First-principles data

HgSnS (Cmcm) was studied in HSE06 + SOC, where its undoped conductivity over relaxation time (c, 300 K) equals 100 ×10¹⁸ per Ω m s, its undoped conductivity over relaxation time (c, 600 K) equals 110 ×10¹⁸ per Ω m s and its undoped conductivity over relaxation time (c, 900 K) equals 120 ×10¹⁸ per Ω m s. Within r2SCAN + SOC, PdSnSe4 (C2/m) (remark: The undoped crystal's own electrons and holes change the coefficient by 10 μV/K or more up to 10¹⁹ per cm³ at 300 K, up to 10¹⁹ at 600 K and up to 10²⁰ at 900 K, and the second set's often at heavier doping and lower temperature too. Those values, of which some even have their sign reversed, hang on the gap, and on giving electrons and holes the same relaxation time. r2SCAN usually makes a gap too narrow. HSE06 gives these bands a gap of 0.32 eV) is found to have a undoped conductivity over relaxation time (best conducting, 300 K) of 0.58 ×10¹⁸ per Ω m s, a undoped conductivity over relaxation time (best conducting, 600 K) of 3.6 ×10¹⁸ per Ω m s, a undoped conductivity over relaxation time (best conducting, 900 K) of 8.1 ×10¹⁸ per Ω m s, a undoped conductivity over relaxation time (second, 300 K) of 0.31 ×10¹⁸ per Ω m s, a undoped conductivity over relaxation time (second, 600 K) of 2.2 ×10¹⁸ per Ω m s and a undoped conductivity over relaxation time (second, 900 K) of 5.6 ×10¹⁸ per Ω m s. La3RhO6 (R-3) was studied in r2SCAN + SOC (remark: The undoped crystal's own electrons and holes change the coefficient by 10 μV/K or more up to 10¹⁸ per cm³ at 900 K, and the second set's often at heavier doping and lower temperature too. Those values hang on the gap, and on giving electrons and holes the same relaxation time. r2SCAN usually makes a gap too narrow. HSE06 gives these bands a gap of 3.23 eV; The holes are so heavy that they may hop rather than move in bands, which the calculation assumes), where its undoped conductivity over relaxation time (a, 900 K) equals 0.00015 ×10¹⁸ per Ω m s and its undoped conductivity over relaxation time (c, 900 K) equals 0.00012 ×10¹⁸ per Ω m s. Within HSE06 + SOC, BiCuO2 (P21/m) is found to have a undoped conductivity over relaxation time (900 K) of 0.00020 ×10¹⁸ per Ω m s. SrAg2O4 (I41/a) was studied in r2SCAN + SOC (remark: The undoped crystal's own electrons and holes change the coefficient by 10 μV/K or more up to 10¹⁹ per cm³ at 900 K, and the second set's often at heavier doping and lower temperature too. Those values hang on the gap, and on giving electrons and holes the same relaxation time. r2SCAN usually makes a gap too narrow. HSE06 gives these bands a gap of 2.47 eV; The holes are so heavy that they may hop rather than move in bands, which the calculation assumes), where its undoped conductivity over relaxation time (900 K) equals 0.0051 ×10¹⁸ per Ω m s. Within r2SCAN + SOC, Ge4Te3S (P2/c) (remark: The undoped crystal's own electrons and holes change the coefficient by 10 μV/K or more up to 10¹⁸ per cm³ at 600 K and up to 10¹⁹ at 900 K, and the second set's often at heavier doping and lower temperature too. Those values hang on the gap, and on giving electrons and holes the same relaxation time. r2SCAN usually makes a gap too narrow. HSE06 gives these bands a gap of 0.65 eV) is found to have a undoped conductivity over relaxation time (third, 300 K) of 0.00031 ×10¹⁸ per Ω m s, a undoped conductivity over relaxation time (third, 600 K) of 0.072 ×10¹⁸ per Ω m s and a undoped conductivity over relaxation time (third, 900 K) of 0.72 ×10¹⁸ per Ω m s. Within r2SCAN + SOC, LiBa4CuO4(CO3)2 (I-42m) (remark: The undoped crystal's own electrons and holes change the coefficient by 10 μV/K or more up to 10¹⁸ per cm³ at 900 K, and the second set's often at heavier doping and lower temperature too. Those values hang on the gap, and on giving electrons and holes the same relaxation time. r2SCAN usually makes a gap too narrow. HSE06 gives these bands a gap of 2.69 eV) is found to have a undoped conductivity over relaxation time (a, 900 K) of 0.0021 ×10¹⁸ per Ω m s and a undoped conductivity over relaxation time (c, 900 K) of 1.8e-06 ×10¹⁸ per Ω m s. Within HSE06 + SOC, Ag4HgGe2S7 (Cc) is found to have a undoped conductivity over relaxation time (best conducting, 900 K) of 0.00040 ×10¹⁸ per Ω m s, a undoped conductivity over relaxation time (second, 900 K) of 0.00031 ×10¹⁸ per Ω m s and a undoped conductivity over relaxation time (third, 900 K) of 0.00031 ×10¹⁸ per Ω m s. Within HSE06 + SOC, HgCd2Se2S (Cmc21) is found to have a undoped conductivity over relaxation time (600 K) of 7.7e-05 ×10¹⁸ per Ω m s and a undoped conductivity over relaxation time (900 K) of 0.0053 ×10¹⁸ per Ω m s. AuGaO2 (R-3m) was studied in HSE06 + SOC, where its undoped conductivity over relaxation time (600 K) equals 0.00087 ×10¹⁸ per Ω m s and its undoped conductivity over relaxation time (900 K) equals 0.034 ×10¹⁸ per Ω m s. Cu2HfTe3 (C2/m) was studied in r2SCAN + SOC (remark: The undoped crystal's own electrons and holes change the coefficient by 10 μV/K or more up to 10¹⁹ per cm³ at 300 K, up to 10¹⁹ at 600 K and up to 10²⁰ at 900 K, and the second set's often at heavier doping and lower temperature too. Those values, of which some even have their sign reversed, hang on the gap, and on giving electrons and holes the same relaxation time. r2SCAN usually makes a gap too narrow. HSE06 gives these bands a gap of 0.41 eV), where its undoped conductivity over relaxation time (300 K) equals 0.26 ×10¹⁸ per Ω m s, its undoped conductivity over relaxation time (600 K) equals 1.7 ×10¹⁸ per Ω m s and its undoped conductivity over relaxation time (900 K) equals 3.9 ×10¹⁸ per Ω m s. Within HSE06 + SOC, Ca2Bi2Se5 (P-3m1) is found to have a undoped conductivity over relaxation time (600 K) of 0.0022 ×10¹⁸ per Ω m s and a undoped conductivity over relaxation time (900 K) of 0.038 ×10¹⁸ per Ω m s. Within r2SCAN + SOC, HgCdS2 (R3m) (remark: The undoped crystal's own electrons and holes change the coefficient by 10 μV/K or more up to 10¹⁸ per cm³ at 600 K and up to 10¹⁹ at 900 K, and the second set's often at heavier doping and lower temperature too. Those values, of which some even have their sign reversed, hang on the gap, and on giving electrons and holes the same relaxation time. r2SCAN usually makes a gap too narrow. HSE06 gives these bands a gap of 1.11 eV) is found to have a undoped conductivity over relaxation time (300 K) of 8.6e-05 ×10¹⁸ per Ω m s, a undoped conductivity over relaxation time (600 K) of 0.035 ×10¹⁸ per Ω m s and a undoped conductivity over relaxation time (900 K) of 0.31 ×10¹⁸ per Ω m s. Within HSE06 + SOC, GeSb2Se4 (R3m) is found to have a undoped conductivity over relaxation time (a, 300 K) of 0.41 ×10¹⁸ per Ω m s, a undoped conductivity over relaxation time (a, 600 K) of 1.9 ×10¹⁸ per Ω m s, a undoped conductivity over relaxation time (a, 900 K) of 4.4 ×10¹⁸ per Ω m s, a undoped conductivity over relaxation time (c, 300 K) of 0.16 ×10¹⁸ per Ω m s, a undoped conductivity over relaxation time (c, 600 K) of 0.69 ×10¹⁸ per Ω m s and a undoped conductivity over relaxation time (c, 900 K) of 1.7 ×10¹⁸ per Ω m s. barium monogermanide (BaGe) (Cmcm) was studied in r2SCAN + SOC (remark: The undoped crystal's own electrons and holes change the coefficient by 10 μV/K or more up to 10²⁰ per cm³ at 300 K, up to 10²¹ at 600 K and up to 10²¹ at 900 K, and the second set's often at heavier doping and lower temperature too. Those values, of which some even have their sign reversed, hang on the overlap, and on giving electrons and holes the same relaxation time. r2SCAN can close a real gap. HSE06 gives these bands no gap), where its undoped conductivity over relaxation time (c, 300 K) equals 130 ×10¹⁸ per Ω m s, its undoped conductivity over relaxation time (c, 600 K) equals 140 ×10¹⁸ per Ω m s and its undoped conductivity over relaxation time (c, 900 K) equals 140 ×10¹⁸ per Ω m s. marcasite FeTe2 (Pnnm) was studied in r2SCAN + SOC (remark: The undoped crystal's own electrons and holes change the coefficient by 10 μV/K or more up to 10¹⁹ per cm³ at 600 K and up to 10²⁰ at 900 K, and the second set's often at heavier doping and lower temperature too. Those values hang on the gap, and on giving electrons and holes the same relaxation time. r2SCAN usually makes a gap too narrow), where its undoped conductivity over relaxation time (c, 300 K) equals 0.0013 ×10¹⁸ per Ω m s, its undoped conductivity over relaxation time (c, 600 K) equals 0.19 ×10¹⁸ per Ω m s and its undoped conductivity over relaxation time (c, 900 K) equals 1.2 ×10¹⁸ per Ω m s.